Calculated properties

Q: What does r²SCAN+rVV10 give for Cd₃In₂Se₆ (P3m1, #156)?
A: The energy of formation is -0.65 eV per atom.

Q: What does r2SCAN give for dicerium tritelluride (Pnma, #62)?
A: The energy of formation is -1.77 eV per atom.

Q: What does r2SCAN give for La₃AgN (Pnma, #62)?
A: The energy of formation is -0.76 eV per atom.

Task: estimate the optB86b-vdW result for Al15As17S48 (Cm) (no spin).
Answer: energy of formation -0.60 eV per atom

Task: estimate the r²SCAN+rVV10 result for Mn₂NbS₆ (R3̄, #148).
Answer: energy of formation -0.88 eV per atom

Q: What does r2SCAN give for Ag₃SF (R3, #146)?
A: The energy of formation is -0.56 eV per atom.

Q: What does r2SCAN give for Y₂ScIn (P2₁/m, #11)?
A: The energy of formation is -0.33 eV per atom.

Q: What does r2SCAN give for Bi₂Ta₃S₆ (P6₃/mcm, #193)?
A: The energy of formation is -1.02 eV per atom.

Q: What does r2SCAN give for ThPt₂Ge₂ (P4/nmm, #129)?
A: The energy of formation is -0.99 eV per atom.

Task: estimate the r2SCAN result for antiperovskite Y₃InC.
Answer: energy of formation -0.69 eV per atom

Task: estimate the r2SCAN result for TbMo₂Al₄ (I4/mmm, #139).
Answer: energy of formation -0.42 eV per atom

Task: estimate the r2SCAN result for HoCu4Be (P-6m2).
Answer: energy of formation -0.18 eV per atom

Q: What does r2SCAN give for strontium tungsten oxide (P2₁/c, #14)?
A: The energy of formation is -2.85 eV per atom.
Measurements on SrWO4 (I41/a) find a formation enthalpy of -393 kcal/mol (298 K).

Q: What does r2SCAN give for magnesium metaborate (C2/c, #15)?
A: The energy of formation is -2.73 eV per atom.

Task: estimate the r2SCAN result for NiAlSi (F4̄3m, #216).
Answer: energy of formation -0.53 eV per atom

Q: What does r2SCAN give for HfZr₄N₅ (R3̄m, #166)?
A: The energy of formation is -1.94 eV per atom.